Calculations on Cmcm Pd3S(001) on P42/nmc HfO2(100) with r²SCAN+rVV10 (remark: this method failed a lab check: work of separation) yield a work of separation (WoS) of 1.24 J/m².
With r²SCAN+rVV10, we obtain for cubic LaSn3 (110) deposited on tetragonal Pb2ZrTiO6 (100) [perovskite (110)] (remark: this method failed a lab check: work of separation) a work of separation (WoS) of 1.40 J/m².
With r²SCAN+rVV10, we obtain for tetragonal TiAl3 (112) deposited on hexagonal AuSn (0001) a work of separation (WoS) of 2.24 J/m².
With r²SCAN+rVV10, we obtain for hexagonal Sm (0001) deposited on SiO2 (100) [I-42d] (remark: this method failed a lab check: work of separation) a work of separation (WoS) of 2.02 J/m².
Calculations on rhombohedral YOF (0001) deposited on cubic Si (111) with r²SCAN+rVV10 yield a work of separation (WoS) of 0.39 J/m² and an interface dipole potential step ΔV of 0.12 eV.
Calculations on R-3c Al6Ge5(10-11) on Pbcn MgNb2O6(100) with r²SCAN+rVV10 yield a work of separation (WoS) of 1.19 J/m².
With r²SCAN+rVV10, we obtain for hexagonal CuS (0001) deposited on trigonal Hf2N2S (0001) (remark: this method failed a lab check: work of separation) a work of separation (WoS) of 1.40 J/m².
With r²SCAN+rVV10, we obtain for Nb (110) deposited on LaGaO3 (010) (remark: the interface didn't stay intact; this method failed its lab check) an interfacial cleavage energy of 2.74 J/m², a work of adhesion (capped at twice the metal surface energy) of 2.74 J/m² and a contact angle (CA) of 84 deg.